First-principles data

Crystal & Space group & Case & Functional & Remark & Result & expt. \\
\hline
MnAgZnIn & P4mm & - & HISS & - & spin polarization near E$_{F}$ -5.24 %; largest on-site spin moment 4.444 Bohr magnetons & - \\
Ni$_{2}$Pt$_{7}$ & P$\bar{3}$1m & under 5 GPa pressure & DFT (LDA) & doubtful & spin polarization near E$_{F}$ -37.52 % & - \\
Mn4Ni4BiSb3 & P-43m & - & AM05 & doubtful & spin polarization near E$_{F}$ 56.96 % & - \\
V$_{3}$NbY$_{4}$Si$_{4}$ & I$\bar{4}$2m & in the unit cell of Sc$_{4}$NbV$_{3}$Si$_{4}$ & DFT-r2SCAN & - & spin polarization near E$_{F}$ 7.58 %; largest on-site spin moment 0.238 Bohr magnetons & - \\
SnCoMn$_{2}$ & F$\bar{4}$3m & -2% isotropic strain within the (111) plane & DFT-r2SCAN & doubtful: the run may have ended in a false, metastable or unconverged electronic or spin state & spin polarization near E$_{F}$ -10.10 %; largest on-site spin moment 3.886 Bohr magnetons & - \\
AlNbMn & P6$_{3}$/mmc & - & TM & - & spin polarization near E$_{F}$ -10.85 %; largest on-site spin moment 2.750 Bohr magnetons & - \\
IrBa & R$\bar{3}$m & - & r2SCAN+D3(BJ) & doubtful & spin polarization near E$_{F}$ -23.21 % & - \\
MnAl & P4/mmm & at 15 GPa & rVV10 & - & spin polarization near E$_{F}$ -82.88 %; largest on-site spin moment 1.748 Bohr magnetons & MnAl (τ, P4/mmm) at ambient pressure: ordered moment = 1.94 μB (for Mn) \\
InTi$_{2}$LaC & P4/mmm & - & DFT-r2SCAN & - & spin polarization near E$_{F}$ 40.98 %; largest on-site spin moment 0.678 Bohr magnetons & - \\
NiMo & P4/mmm & in the unit cell of MoIr & DFT-r2SCAN & - & spin polarization near E$_{F}$ 27.89 %; largest on-site spin moment 0.614 Bohr magnetons & - \\
Ag$_{3}$Ti$_{2}$ & C2/m & - & DFT-PBEsol & - & spin polarization near E$_{F}$ 22.53 %; shear modulus (VRH average) 41.09 GPa; E$_{Hill}$ 111.0 GPa; isotropic Poisson ratio (VRH) 0.350; polycrystalline P-wave velocity 4.604 km/s; v$_{t}$ (polycrystal) 2.209 km/s & - \\
CoPdCu2N & P4/mmm & - & SCAN+rVV10 & - & spin polarization near E$_{F}$ -78.44 %; largest on-site spin moment 1.614 Bohr magnetons & - \\
DyGeTe3 & P-31m & - & HSE06+D3(BJ) & - & spin polarization near E$_{F}$ -84.26 %; largest on-site spin moment 4.756 Bohr magnetons & - \\
Y2TiNbSi2 & P-4m2 & - & DFT-HSE06 & - & spin polarization near E$_{F}$ 40.95 %; largest on-site spin moment 0.352 Bohr magnetons & - \\
Cu$_{3}$Ni & C2/m & - & DFT-HSE06 & doubtful & spin polarization near E$_{F}$ -22.19 % & - \\
K2TaRuO6 & Fm-3m, no. 225 & - & DFT-r2SCAN & - & spin polarization near E$_{F}$ 51.80 %; largest on-site spin moment 1.623 Bohr magnetons & - \\
MnGa2Sn6 & P-62m & - & DFT-r2SCAN & not the ground state; doubtful & spin polarization near E$_{F}$ -25.97 % & - \\
Eu2Rh4AsP3 & Amm2 & - & DFT-PBEsol & - & spin polarization near E$_{F}$ 40.46 %; shear modulus (VRH average) 73.75 GPa; E$_{Hill}$ 189.0 GPa; largest on-site spin moment 6.621 Bohr magnetons; isotropic Poisson ratio (VRH) 0.281; polycrystalline P-wave velocity 5.146 km/s & - \\
CuVZr & Imma & in the unit cell of ZrVIr & SCAN & - & spin polarization near E$_{F}$ -13.21 %; largest on-site spin moment 1.710 Bohr magnetons & - \\
MoNbSeTe$_{3}$ & P3m1 & - & r2SCAN+rVV10 & - & spin polarization near E$_{F}$ -43.51 %; largest on-site spin moment 0.575 Bohr magnetons & - \\
Co$_{2}$CaO$_{6}$ & P$\bar{3}$1m & +2.25% [11$\bar{2}$0] uniaxial strain, lateral dimensions fixed & DFT-r2SCAN & - & spin polarization near E$_{F}$ -100 %; largest on-site spin moment 1.102 Bohr magnetons; axial stress under uniaxial loading (tensile positive) 5.241 GPa & - \\
Al$_{3}$Ni$_{2}$Pt$_{2}$Co$_{4}$Si & Fmm2 & - & DFT-PBEsol & doubtful & spin polarization near E$_{F}$ -29.93 % & - \\
FeMgF$_{6}$ & R$\bar{3}$ & - & DFT-PBEsol & - & spin polarization near E$_{F}$ 99.29 %; largest on-site spin moment 3.164 Bohr magnetons & - \\
CrTe$_{2}$ & Pa$\bar{3}$ & - & DFT-r2SCAN & doubtful & spin polarization near E$_{F}$ 6.17 % & - \\
VFeSb & P63/mmc & -3% uniaxial strain along [1-100] & optB86b-vdW & doubtful & spin polarization near E$_{F}$ 3.99 %; largest on-site spin moment 0.127 Bohr magnetons & - \\
Au2CrO2 & P-3m1 & +0.5% biaxial strain in the (0001) plane & AM05 & - & spin polarization near E$_{F}$ 87.37 %; largest on-site spin moment 2.197 Bohr magnetons & - \\
NiF3 & R-3c & on the lattice of PdF3 & rMS-RPBEl & doubtful & spin polarization near E$_{F}$ 83.37 % & - \\
Rh$_{2}$CaO$_{6}$ & P$\bar{3}$1m & - & DFT-r2SCAN & - & spin polarization near E$_{F}$ -96.93 %; largest on-site spin moment 0.905 Bohr magnetons & - \\
KTiF2BrCl & I4/mmm & - & DFT-r2SCAN & - & spin polarization near E$_{F}$ 99.59 %; largest on-site spin moment 0.813 Bohr magnetons; mixing energy relative to KTiF$_{2}$Cl$_{2}$ and KTiF$_{2}$Br$_{2}$ in the P4/mmm structure 4.042 meV/atom & - \\
Ag$_{5}$Co & Cmmm & - & DFT-PBEsol & not the ground state; doubtful & spin polarization near E$_{F}$ -63.12 % & - \\
NiPtIrZr & Pmmm & - & r2SCAN+rVV10 & - & spin polarization near E$_{F}$ -57.54 %; largest on-site spin moment 0.504 Bohr magnetons & - \\
BiNd$_{2}$O$_{2}$ & I4/mmm & - & DFT-PBEsol & - & spin polarization near E$_{F}$ 93.60 %; largest on-site spin moment 2.912 Bohr magnetons & - \\